Computed values

NbTiNdO₆ [Pna2₁] | r²SCAN (remark: 4f moments left out) | net magnetic moment μ 0.00 μB per atom